## an intermediate of the gas-phase ligand exchange MoF5 + AlCl3 → MoClF4 + AlCl2F, doublet, with both the old and the new bonds
r2SCAN-D4//ωB97X-D3(BJ) (ωB97X-V for some structures) results
remark: not checked against measurements
H_rel (298 K, separated reactants as zero): -150.4 kJ/mol

## gas-phase reaction AlMe2(vinyl) → AlHMe2 + C2H2
transition-state theory on ωB97M-V//PBE0-D3(BJ) results
remark: not checked against measurements
log10 of the high-pressure-limit unimolecular rate constant k∞ in s⁻¹ at 200 °C: -8.8
log10 of the high-pressure-limit unimolecular rate constant k∞ in s⁻¹ at 300 °C: -4.9
log10 of the high-pressure-limit unimolecular rate constant k∞ in s⁻¹ at 400 °C: -2.2

## reaction RhH(PF3)4* → RhH(PF3)3* + PF3* on Si-terminated MnP-type RhSi(011) (axes b < a < c) precovered with 5.1 I per nm², in-plane cell area 1.58 nm²
harmonic transition-state theory on optB88-vdW//rev-vdW-DF2 results
remark: the same calculation in rev-vdW-DF2 missed its lab check on clean surfaces' barriers; the layer rearranges into a higher form than its reference, and a lower one may exist; the search may have missed a lower arrangement of the layer; may be too fast, as any rise to the separated fragments isn't counted
log10 k_f(200 °C) in s⁻¹: 3.4
log10 k_f(300 °C) in s⁻¹: 5.0
log10 k_f(400 °C) in s⁻¹: 6.1
log10 of the reactive sticking coefficient at 300 °C, neglecting site blocking by the layer: -7.7

## amorphous indium gallium zinc oxide with an atomic ratio of In:Ga:Zn = 1:4:1, O atom (bonded to 3 Ga; 3.14 Å from the defect) at an O vacancy holding one H (charge +1; as H on metal; the missing O was bonded to 1 In and 2 Ga; nearest metals Ga at 1.9 Å, In at 2.5 Å, Ga at 2.9 Å, Ga at 2.9 Å and Ga at 3.3 Å)
LAK on r2SCAN geometries results
remark: such values missed their lab check; a learned potential made the glass
nuclear quadrupole coupling constant C_Q of ¹⁷O: 4.61 MHz

## bulk self-diffusion of ruthenium
r2SCAN meta-GGA results
remark: this method missed its lab check
migration barrier of the Ru vacancy: 2.38 eV
migration barrier of the Ru self-interstitial: 0.00 eV

## 2H-molybdenum disulfide [P6_3/mmc, no. 194], V_S-C_S, 2H polytype, at the measured lattice, charge 0, atom: Mo with 1 C at 1.96 Å and 4 S at 2.38 Å, 2.0 Å from the defect
r2SCAN ΔSCF results
remark: such values missed their lab check, which had only other elements
Mo 3d core-level shift (CLS) referenced to the ideal bulk crystal: -0.19 eV
initial-state term of ΔE_B(Mo 3d) (defective minus perfect crystal): -0.14 eV
final-state contribution to the Mo 3d core-level shift relative to the perfect crystal: -0.05 eV

## WAl5 [P6_322, no. 182]
r2SCAN+rVV10//rev-vdW-DF2 results
heat of formation at 298 K from harmonic phonons: -0.170 eV per atom

## yttrium [P6_3/mmc, no. 194], 1/3[2-1-10](0001) slip
PBEsol on r2SCAN geometries results
remark: not checked against measurements
unstable SFE with out-of-plane relaxation only: 358 mJ/m²

## c-indium oxide, point defect C_O, net charge: -1, unpaired electrons: 1
r2SCAN meta-GGA results
on-site spring constant k_min of carbon in the most compliant direction: 8.1 eV/Å²
C self-force constant in the principal direction of intermediate stiffness: 12.9 eV/Å²
largest eigenvalue of the on-site force-constant matrix of C: 21.9 eV/Å²

## WOCl adsorbed on W(110)
rev-vdW-DF2 results
shortest bond from adsorbate W to surface W: 2.56 Å
shortest Cl-W distance (adsorbate Cl, surface W): 2.63 Å
shortest O-W distance (adsorbate O, surface W): 1.99 Å
r(W–Cl) within the adsorbate: 2.38 Å
r(W–O) within the adsorbate: 1.87 Å

## reaction Ni(dmap)2* → Ni(CH3N(CH3)CH2C(CH3)O)(dmap)* + H* on Ni/Si-terminated NiSi(111), dmap: 1-dimethylamino-2-propoxide
r2SCAN+rVV10//rev-vdW-DF2 results
remark: the same calculation in rev-vdW-DF2 missed its lab check
activation energy from the adsorbed reactant: 1.03 eV
E_a,app (from the gas-phase reactant): -1.98 eV

## the reaction 2 Ni(dmap)2(g) + 2 SiHCl3(g) → Ni2Si(s) + 4 CH3N(CH3)CH2C(CH3)O(g) + SiCl4(g) + 2 H2(g) + 2 HCl(g), dmap: 1-dimethylamino-2-propoxide
RPBE//rev-vdW-DF2 results
remark: this method missed its lab check, putting depositions too far uphill
ZPE-uncorrected reaction energy (electronic energies only): 0.31 eV
ΔG_rxn (200 °C, each gas at 1 bar): -4.72 eV
ΔG_rxn (300 °C, each gas at 1 bar): -5.62 eV
ΔG_rxn (400 °C, each gas at 1 bar): -6.53 eV

## gas-phase DI channel e⁻ + SiClI → 2e⁻ + SiI⁺ + Cl
CCSD(T)//ωB97X-D3(BJ) results
remark: not checked against measurements
0 K thermochemical threshold energy: 11.42 eV

## Pt(111) at a terrace loading of 8.4 F/nm², etch step *PtF3 + *F → PtF4(g) (the Pt is an adatom, and takes F from the terrace), surface area of 1.07 nm² per cell
transition-state theory on rev-vdW-DF2//r2SCAN+rVV10 results
remark: not checked against measurements; a higher saddle may lie on the way; its electronic state is in doubt; the products lie above the transition state
log10 of the first-order rate constant k (s⁻¹) for crossing the barrier at 25 °C: 3.4
log10 of the first-order rate constant k (s⁻¹) for crossing the barrier at 250 °C: 7.2
log10 of the first-order rate constant k (s⁻¹) for crossing the barrier at 600 °C: 9.3

## TiN (100), bare, reaction H2 → H* + H* (on the surface's metal atoms), cell footprint 1.16 nm², gas pressure set to 10 Pa
transition-state theory on optB88-vdW//r2SCAN+rVV10 results
remark: r2SCAN+rVV10 missed its lab check on barriers
E_a(from adsorbed state, 250 °C) in the Arrhenius rate law: 1.14 eV
common logarithm of the forward reaction rate coefficient (per second, from the adsorbed state) at 250 °C: 1.3
log10 of the rate constant of the reverse reaction in s⁻¹ at 250 °C: 7.7
log10 of the fraction of impinging molecules that react at 250 °C: -12.5

## Σ3 (111)[1-10] symmetric tilt grain boundary in CsCl-type IrAl, tension along z (GB normal) at 0 K, ε_xx = ε_yy = 0, 32-site bicrystal, min. width 4.2 Å, inter-GB distance 14 Å, ENCUT = 450 eV, ε_zz referred to the pure bicrystal length, σ_zz > 0 for tension
r2SCAN meta-GGA results
normal stress σ at a strain of 0%: -0.1 GPa
normal stress σ at a strain of 3%: 10.0 GPa
normal stress σ at a strain of 6%: 17.4 GPa
normal stress σ at a strain of 9%: 22.9 GPa
normal stress σ at a strain of 12%: 26.8 GPa
normal stress σ at a strain of 15%: 29.2 GPa

## NH2/NH-terminated amorphous Si3N4 (4.3 NH2/nm², 4.3 NH/nm²), reaction [C2H3O2]* + RuCpEt(CO)2 → [C2H3O2]Ru(C5H5)Et(CO)* + CO (RuCpEt(CO)2 = dicarbonyl(cyclopentadienyl)(ethyl)ruthenium) at a full inhibitor layer of acetic acid (bound by AcOH + NH2* → C2H3O2* + NH3; 4.3 per nm²), cell footprint 1.16 nm², gas pressure set to 10 Pa
transition-state theory on r2SCAN+rVV10 results
remark: not checked against measurements; from a constrained structure, not a true saddle; its edge-sharing tetrahedra may be unusually reactive; one patch of a glass that a learned potential made; the slab has a lower form; with estimated vibrations
log10(A / s⁻¹) for the reaction from the adsorbed state at 250 °C: 10.3
common logarithm of the forward reaction rate coefficient (per second, from the adsorbed state) at 250 °C: -11.5

## dissociative attachment process e + NClBr → Br + NCl⁻ in the gas phase
r2SCAN-D4//ωB97X-D3(BJ) results
remark: not checked against measurements
0 K thermochemical threshold energy: 0.97 eV

## Ir on Ta's site in amorphous Ta2N, mean over sites
RPBE on r2SCAN geometries results
remark: not checked against measurements; a learned potential made the glass; other atoms move most in some hops; some hops don't start from their lowest state; some hops differ from the host atom's; only 2 sites gave a value; sites were chosen for an easy hop of the host's atom
ΔE_a vs Ta self-diffusion, vacancy hop (barrier difference − binding): -0.86 eV

## short-circuited Al(111)/wurtzite Al0.67Sc0.33N(0001)/Al(111) capacitor, 8 cation planes thick, ordered alloy with zigzag chains of the rarer cation, fcc Al strained to fit the film, abrupt single-domain model, with 2/3 N added for each outermost cation at its top interface, polarized away from the top interface
TASK on r2SCAN+rVV10 geometries results
remark: not checked against measurements; an electrode reconstructed
out-of-plane electric field in the film (negative when opposite to the polarization): 0.7 MV/cm

## α-alumina [R-3c, no. 167], point defect Sb_Al, overall spin moment 0 μB when the defect charge is +2, 1 μB when it is +1
HISS results
remark: one charge is never the lowest (negative U); such values missed their lab check
Franck–Condon shift d_FC in charge state +2, from the geometry of charge state +1: 2.05 eV
Huang–Rhys factor in charge state +2, starting from the geometry of charge state +1: 35
effective mode energy in charge state +2, one-dimensional +2/+1 configuration coordinate: 53 meV
Franck–Condon shift d_FC in charge state +1, from the geometry of charge state +2: 2.18 eV
Huang–Rhys factor in charge state +1, starting from the geometry of charge state +2: 37
effective mode energy in charge state +1, one-dimensional +2/+1 configuration coordinate: 53 meV

## single gas-phase pair of neutral Ne and Rh atoms, lowest-lying state found, central collision (b = 0), energy in the centre-of-mass frame
scalar-relativistic Hartree-Fock results
remark: not checked against measurements
minimum interatomic separation R_min in a collision at 1 eV: 2.073 Å
minimum interatomic separation R_min in a collision at 3 eV: 1.771 Å
minimum interatomic separation R_min in a collision at 10 eV: 1.473 Å
minimum interatomic separation R_min in a collision at 30 eV: 1.209 Å
minimum interatomic separation R_min in a collision at 100 eV: 0.928 Å
minimum interatomic separation R_min in a collision at 300 eV: 0.689 Å

## titanium disilicide [Fddd, no. 70], C54, lattice parameters b < a < c, under purely uniaxial tensile stress in the [001] direction
r2SCAN meta-GGA results
strain energy at 1% tensile strain: 1.8 meV/atom
strain energy at 2.5% tensile strain: 10.7 meV/atom
strain energy at 5% tensile strain: 38.9 meV/atom
strain energy at 7.5% tensile strain: 80.0 meV/atom

## wurtzite Al0.75Sc0.25N containing 16.7 at.% lanthanum relative to total cations, zero external stress, random alloy modelled by one Al28Sc12La8N48 SQS, no domain walls
HSE06 hybrid DFT results
remark: not checked against measurements
piezoelectric constant e33: 2.00 C/m²
piezoelectric constant e31: -0.64 C/m²
piezoelectric constant e15: -0.51 C/m²
thin-film piezoelectric stress constant e31,f (clamped): -1.71 C/m²